Within DFT-HSE06, a neutral vacant magnesium site in MgTiPt₆ in No. 123 (32-atom cell, from the pure elements) (remark: doubtful: it includes the strain energy of another functional's geometry) is found to have a formation energy E_f of 3.86 eV.
Within DFT-r2SCAN, a neutral vacant zinc site (site 4 of 4) in Mg₄Zn₄S₇Se in No. 6 (32-atom cell, from the pure elements) is found to have a formation energy E_f of 4.43 eV.
Within SevenNet-0 (machine-learned potential), neutral titanium on the niobium site in Ti₂Nb₂C₃ in No. 2 (28-atom cell, from the pure elements) is found to have a formation energy E_f of -0.57 eV.
A neutral Ni interstitial in SrMoNiP2 in I-4m2 (25-atom cell, from the pure elements) was studied in DFT-r2SCAN, where its formation energy E_f equals 1.30 eV.
A neutral B interstitial in Ti3Rh2In3 in P-62m (24-atom cell, from the pure elements) was studied in DFT-PBEsol, where its formation energy E_f equals 0.87 eV.
A neutral vacant palladium site in Ba₄PdZn₃ in No. 25 (32-atom cell, from the pure elements) was studied in PET-OMat-S (machine-learned potential), where its formation energy E_f equals 1.44 eV.
Within PET-OMat-S (machine-learned potential), a neutral titanium self-interstitial in Ti₄ZnInN₂ in No. 187 (32-atom cell, from the pure elements) is found to have a formation energy E_f of 0.92 eV.
A neutral vacant nickel site in LuNi₄Cd in No. 216 (24-atom cell, from the pure elements) was studied in DFT-PBEsol, where its formation energy E_f equals 1.75 eV.
Within MACE-MPA-0 (machine-learned potential), neutral iron on the titanium site (site 1 of 2) in Ti₂Fe₂Rh₂GaAl in No. 115 (32-atom cell, from the pure elements) is found to have a formation energy E_f of 1.53 eV.
Within r²SCAN+rVV10, neutral nickel on the yttrium site in Y₂Ir₃NiAl₄ in No. 115 (30-atom cell, from the pure elements) (remark: doubtful: it includes the strain energy of another functional's geometry) is found to have a formation energy E_f of 4.03 eV.
Neutral antimony on the arsenic site (site 4 of 4) in Ga₆PAs₄Sb in No. 6 (24-atom cell, from the pure elements) was studied in AM05 (remark: doubtful: it includes the strain energy of another functional's geometry), where its formation energy E_f equals 0.67 eV.
Neutral strontium on the calcium site in Sr₂CaCu₂ in No. 127 (30-atom cell, from the pure elements) was studied in DFT-r2SCAN, where its formation energy E_f equals 0.13 eV.
Neutral tungsten on the tellurium site (site 6 of 7) in WV₃SeTe₇ in No. 160 (36-atom cell, from the pure elements) was studied in SOGGA (remark: doubtful: it includes the strain energy of another functional's geometry), where its formation energy E_f equals 3.90 eV.
Neutral nickel on the platinum site in PtPdNi₂Si₂ in No. 99 (24-atom cell, from the pure elements) was studied in DFT-r2SCAN, where its formation energy E_f equals 0.81 eV.
Within DFT-PBEsol, neutral cadmium on the tellurium site in hexagonal CdTe (36-atom cell, Te-rich) (remark: doubtful) is found to have a formation energy E_f of 3.82 eV.
Within N12, a neutral fluorine self-interstitial in Rb₂TcF₆ in No. 164 (27-atom cell, from the pure elements) (remark: doubtful: it includes the strain energy of another functional's geometry) is found to have a formation energy E_f of -1.86 eV.